First-principles data

HSE06 run on V8CrMo (space group C2/m, no. 12), using the TaV8Mo cell parameters finished: density of electronic states g(E) within roughly 0.2 eV on either side of the Fermi level = 1.101 states/eV per atom
r2SCAN run on Sc2Ni8ZnAu (space group P-4m2, no. 115) finished: cell volume per atom = 12.7 Å3/atom
LDA run on Mg3CdPbO6 (space group R3m, no. 160), using the Mg3CdSnO6 cell parameters finished: density of electronic states g(E) within roughly 0.4 eV on either side of the Fermi level = 0.414 states/eV per atom
LDA run on AgCuBi (space group I4/mmm), +2.4% uniaxial strain along [100] finished: computed bandgap energy = 0.00 eV
r2SCAN run on Pb7Se3Te4 (space group R-3m, no. 166) (remark: doubtful) finished: hole conductivity effective mass (directional harmonic mean) = 0.137 m_0
r2SCAN run on NbInF3 (space group Pm-3m, no. 221) finished: a-axis lattice constant = 4.293 Å, theoretical density = 5.554 g/cc, mean nearest-neighbor separation = 2.325 Å
WC run on Pt2In (space group P63/mmc), -1% biaxial strain in the (0001) plane finished: cell volume per atom = 16.7 Å3/atom
TM run on SrPtAg4 (space group P-6m2, no. 187) finished: formation energy per atom = -0.19 eV/atom
MACE-MPA-0 (machine-learned potential) run on ordered Sr0.5Ca0.5O (space group P-3m1, no. 164) finished: cell volume per atom = 15.9 Å3/atom
PET-MAD-S 1.6 (machine-learned potential) run on Hf2RhCu3 (space group P4mm, no. 99) finished: cell volume per atom = 15.2 Å3/atom
PBEsol run on Ge3Se4 (space group Pbam, no. 55) finished: density of electronic states g(E) within roughly 0.4 eV on either side of the Fermi level = 0.397 states/eV per atom
SevenNet-0 (machine-learned potential) run on Ag5Al4 (space group P-1), +0.75% uniaxial strain along [001] finished: E_strained − E_unstrained = 0.139 meV atom⁻¹, applied uniaxial stress (σ > 0 for tension) = 0.358 GPa